Computed values

Task: estimate the r2SCAN+rVV10 result for one H2 molecule in amorphous-phase Y2O3 (at one cell's bottleneck, in a ring of 4 Y and 4 O atoms, centred 1 Å from the nearest atom of the undisturbed glass, closest contact H to O 1.61 Å) (remark: a learned potential made the glass; bonds of the glass change; for the intact gas, which may also react with the glass).
Answer: length of the hop over the barrier 2.0 Å, largest net move of an atom of the glass in the hop over the barrier 0.7 Å, barrier of that single hop from its shallower side (at coarser settings) 0.33 eV and barrier of that single hop from its deeper side (at coarser settings) 0.57 eV

Task: estimate the r2SCAN+rVV10 result for one H2 molecule in amorphous-phase WO3 (in the limiting constriction of one cell, whose centre lies 3.17 Å from the nearest atom of the undistorted network, shortest contact 3.09 Å for H···O) (remark: a learned potential made the glass; its cells are open ones, with large voids; a lower path may be missing; the top is approximate, as no saddle converged).
Answer: length of the hop over the barrier 2.4 Å, largest net move of an atom of the glass in the hop over the barrier 0.1 Å, barrier of that single hop from its shallower side (at coarser settings) 0.00 eV and barrier of that single hop from its deeper side (at coarser settings) 0.03 eV

Q: What does r2SCAN+rVV10 give for one H2O molecule in amorphous-phase TiSi2O6 (at one cell's bottleneck, in a ring of 4 Ti, 6 Si and 10 O atoms, centred 2.05 Å from the nearest atom of the undisturbed glass, closest contact H to O 1.82 Å) (remark: a learned potential made the glass; a lower path may be missing)?
A: The length of the hop over the barrier is 1.5 Å, the largest net move of an atom of the glass in the hop over the barrier is 0.6 Å, the barrier of that single hop from its shallower side (at coarser settings) is 0.03 eV and the barrier of that single hop from its deeper side (at coarser settings) is 0.42 eV.

Task: estimate the r2SCAN+rVV10 result for one H2O molecule in amorphous-phase GeSe (in the limiting constriction of one cell, whose centre lies 1.98 Å from the nearest atom of the undistorted network, shortest contact 2.06 Å for H···Se) (remark: a learned potential made the glass; a lower path may be missing).
Answer: length of the hop over the barrier 3.5 Å, largest net move of an atom of the glass in the hop over the barrier 0.7 Å, barrier of that single hop from its shallower side (at coarser settings) 0.26 eV and barrier of that single hop from its deeper side (at coarser settings) 1.00 eV

Task: estimate the r2SCAN+rVV10 result for one CO2 molecule in BSG (Si30B8O72, B:Si = 4:15) (at one cell's bottleneck, in a ring of 7 Si, 3 B and 10 O atoms, centred 2.44 Å from the nearest atom of the undisturbed glass, closest contact C to O 2.69 Å) (remark: the glass is a bond-switching model).
Answer: length of the hop over the barrier 3.2 Å, largest net move of an atom of the glass in the hop over the barrier 0.3 Å, barrier of that single hop from its shallower side (at coarser settings) 0.16 eV and barrier of that single hop from its deeper side (at coarser settings) 0.50 eV

Q: What does r2SCAN+rVV10 give for one NO molecule in porous organosilicate glass (SiCOH) with two methyl groups to three Si (modelled as Si27C18O45H54) (at one cell's bottleneck, centred 2.66 Å from the nearest atom of the undisturbed glass, closest contact N to H 2.71 Å) (remark: the glass is a bond-switching model; the search can miss sites where the gas takes an electron or reacts; the top is approximate, as no saddle converged)?
A: The length of the hop over the barrier is 2.7 Å, the largest net move of an atom of the glass in the hop over the barrier is 0.3 Å, the barrier of that single hop from its shallower side (at coarser settings) is 0.01 eV and the barrier of that single hop from its deeper side (at coarser settings) is 0.03 eV.

Task: estimate the r2SCAN+rVV10 result for one H2 molecule in amorphous-phase Y2Si2O7 (at one cell's bottleneck, in a ring of 2 Y, 3 Si and 5 O atoms, centred 1.72 Å from the nearest atom of the undisturbed glass, closest contact H to O 2.18 Å) (remark: a learned potential made the glass).
Answer: length of the hop over the barrier 4.8 Å, largest net move of an atom of the glass in the hop over the barrier 0.2 Å, barrier of that single hop from its shallower side (at coarser settings) 0.84 eV and barrier of that single hop from its deeper side (at coarser settings) 1.20 eV